SiHI2 adsorbed on Si-terminated PtSi(011) (axes b < a < c) precovered with 17.7 Pt per nm², 1.58 nm² cell by rev-vdW-DF2 (remark: a pose with a barely broken bond is lower; an adsorbed state may be short-lived) => net Bader charge of the adsorbate 0.76 e, work-function difference between the surface with and without the adsorbate -0.29 eV, highest adsorbate normal-mode frequency (harmonic approximation) 2094 cm⁻¹
SiCl4* dissociation into SiCl3* and Cl* on Si-terminated Mo3Si(110) with 5.9 preadsorbed I atoms per nm², 1.35 nm² of surface per periodic cell by harmonic transition-state theory on optB88-vdW//rev-vdW-DF2 (remark: the same calculation in rev-vdW-DF2 missed its lab check on clean surfaces' barriers; the layer rearranges into a higher form than its reference, and a lower one may exist; DFT didn't follow the whole path; may be too fast, as any rise to the separated fragments isn't counted) => log10 k_f(200 °C) in s⁻¹ -17.1, log10 k_f(300 °C) in s⁻¹ -12.1, log10 k_f(400 °C) in s⁻¹ -8.6, log10 of the reactive sticking coefficient at 300 °C, neglecting site blocking by the layer -24.4
a-In-Zn-O (cation ratio In:Zn = 1:5), O atom (bonded to 4 Zn; 3.80 Å from the defect) at an O vacancy holding one H (charge -1; as H on metal; the missing O was bonded to 2 In and 1 Zn; nearest metals In at 1.7 Å, Zn at 1.8 Å, In at 2.6 Å, Zn at 2.8 Å and In at 3.0 Å) by LAK on r²SCAN geometries (remark: such values missed their lab check; a learned potential made the glass; it may ionize in a larger cell; metals trap two of the electrons, and in HSE06 such forms are almost never as stable as charge +1) => C_Q (e²qQ/h) of ¹⁷O 0.91 MHz
TiN(111)/o-Hf0.5Zr0.5O2/TiN(111) capacitor, O on N's site (1.2 Å into the electrode from the electrode's outer plane that the polarization points towards; nearest its centre are O at 0.0 Å, Ti at 2.1 Å and Ti at 2.1 Å) in a stack by PBEsol on r²SCAN geometries (remark: atoms' shifts narrowly missed their lab check; one small model of the interface; the stack's own moments are left out) => defect-induced initial-state Ti 2p binding-energy shift averaged over 2 atoms 2.1 Å from the defect center 0.08 eV, mean initial-state Ti 2p core-electron binding energy shift (ΔCEBE) induced by the defect on 2 atoms lying 2.2 Å from its centre, the lower in value of 2 classes at that radius 0.07 eV, defect-induced chemical shift of the titanium 2p binding energy (initial state, one atom, higher-valued of 2 environments at 2.2 Å from the defect centre) 0.14 eV, initial-state Ti 2p binding energy shift due to the defect, for a single atom 2.3 Å from the defect centre 0.06 eV, mean initial-state N 1s core-electron binding energy shift (ΔCEBE) induced by the defect on 7 atoms lying 3.0 Å from its centre, the lower in value of 2 classes at that radius 0.05 eV, defect-induced chemical shift of the nitrogen 1s binding energy (initial state, one atom, higher-valued of 2 environments at 3.0 Å from the defect centre) 0.10 eV
h-BN, Mg_B, at the measured lattice, charge 0, spin 1/2, about C1 symmetry, nucleus: N with 2 B at 1.42 to 1.43 Å and 1 Mg at 1.99 Å, with the most spin by r²SCAN on HSE06 geometries => quadrupolar coupling constant C_Q for nitrogen-14 2.81 MHz, site spin magnetisation (Voronoi-cell integration) 0.558 electrons
aqueous half-reaction [TiOCl3(OH)]²⁻ + H2O + H⁺ + e⁻ ⇌ [TiCl3(OH)2(H2O)]²⁻ by ωB97M-V/SMD//B3LYP-D4 with 12 explicit outer waters (remark: the method's mean absolute error on like measurements is 0.19 V) => E°_red (vs. SHE) 0.26 V
exchange reaction Hf(CH3)3Cl(g) + Al(CH3)3(g) → Hf(CH3)4(g) + Al(CH3)2Cl(g) by collision-limit rate theory on PBE0-D3(BJ)//ωB97X-D3(BJ) (remark: not checked against measurements; no saddle was found, and the real rate may be far lower) => upper-bound log₁₀[k_∞(100 °C)/(cm³ molec⁻¹ s⁻¹)] -15.6, upper-bound log₁₀[k_∞(200 °C)/(cm³ molec⁻¹ s⁻¹)] -14.2, upper-bound log₁₀[k_∞(300 °C)/(cm³ molec⁻¹ s⁻¹)] -13.4, upper-bound log₁₀[k_∞(400 °C)/(cm³ molec⁻¹ s⁻¹)] -12.7
clean Rh(111) surface after uptake of 12.1 F atoms/nm², simulation cell with a 0.75 nm² cross-section parallel to the surface by r²SCAN+rVV10 (remark: a rebuilt layer, which a real surface needn't reach; r2SCAN+rVV10's magnetism here may be an artefact) => avg. Bader partial charge prior to modification, surface Rh binding 1 added F -0.05 e, average Bader charge on surface Rh atoms with 1 added F, after surface modification 0.29 e, initial mean bond distance to back-bonded Rh neighbours, intact bonds, for surface Rh that takes up 1 added F 2.668 Å, d_bb(Rh–Rh), mean over intact back bonds, after modification, surface Rh bonded to 1 added F 2.654 Å
amorphous In-Zn oxide (In:Zn = 2:1), In atom (neighbours O at 2.04, 2.05, 2.10, 2.13 and 2.22 Å; nearest metal In at 3.12 Å), defect-free, quenched sample 8 by HSE06 ΔSCF on r²SCAN geometries (remark: not checked against measurements; a learned potential made the glass) => indium 3d core-level binding energy minus its mean value in the film without defects 0.35 eV
Ga-site-doped GaSb (F-43m) with 5.5×10²⁰ Mg atoms per cm³ (3.12% of that sublattice), ordered neutral dopants, r2SCAN+rVV10 lattice parameters of the pristine host, spin-orbit coupling neglected by LAK on r²SCAN geometries (remark: not checked against measurements) => shift of the lowest split CBM level upon doping 0.039 eV, Bloch spectral weight of the lowest-lying level of the split CB edge 82 %, doping-induced shift of the second-lowest level of the split conduction band edge 0.312 eV, spectral weight of the first excited sublevel of the split conduction band minimum (CBM) 10 %
SiO2/Si(001) at 1.5% biaxial tensile strain, Si atom (bonded to 4 O at 1.62 to 1.64 Å; 5.4 Å from the defect's centre; 4.0 Å into the amorphous SiO2 from the other interface) at interstitial H (charge +1; 4.7 Å into the amorphous SiO2 from the interface) in a stack by PBEsol ΔSCF on HSE06 geometries (remark: atoms' shifts narrowly missed their lab check; one small model of the interface; the frozen core made Si's shifts 12% too large in test molecules) => Si 2p core-level shift (CLS) referenced to the same atom in the defect-free cell 0.48 eV, initial-state Si 2p binding energy shift relative to the same atom in the defect-free structure 0.49 eV, Si 2p ΔBE, final-state part (with defect minus without, same atom) -0.01 eV
CH3N(CH3)CHC(CH3)O on η2-CuAl(001) with mixed Al/Cu termination (cell axes ordered b < c < a) by rev-vdW-DF2 => net Bader charge of the adsorbate -1.00 e, adsorbate-induced work function change, one adsorbate per 1.23 nm² -0.90 eV, highest adsorbate normal-mode frequency (harmonic approximation) 3060 cm⁻¹
reaction C2* → 2 C* on Ru/Si-terminated CsCl-type RuSi(110) precovered with 12.3 Si per nm², 0.97 nm² of surface per periodic cell by harmonic transition-state theory on r²SCAN+rVV10//rev-vdW-DF2 (remark: the same calculation in rev-vdW-DF2 missed its lab check on clean surfaces' barriers; the saddle has no imaginary mode on a rigid slab) => log10 of the reverse rate constant in s⁻¹ at 300 °C, per site at unit coverages -1.0
initially bare Mo(110), then modified (added F: 14.3 per nm²), recoil ejection of F from the surface, kick along the outward normal to the F atom, which has 2 F-Mo bonds to the surface and is outermost, 0.84 nm² cell at 0 K by DFT (r2SCAN) (remark: this method missed its lab check on differences between elements' cohesive energies) => energy required to fully detach neutral F without re-optimisation of any atomic positions 5.15 eV
dissociation of adsorbed HI into adsorbed H and I on Ru(0001) with 2.9 preadsorbed CH2CHCH2 per nm², 1.02 nm² of surface per periodic cell by optB88-vdW//rev-vdW-DF2 (remark: the same calculation in rev-vdW-DF2 missed its lab check on clean surfaces' barriers) => transition-state energy relative to the adsorbed reactant 0.05 eV, reverse activation barrier from the separately adsorbed products 2.35 eV
diamond-cubic Ge (Fd-3m) with 3.12% of its atoms replaced by V (1.4×10²¹ cm⁻³), periodically doped with neutral impurities, r2SCAN cell parameters from before doping, excluding SOC, CB edge read at the L point by HSE06 on r²SCAN geometries (remark: not checked against measurements) => no. of itinerant holes per dopant atom 1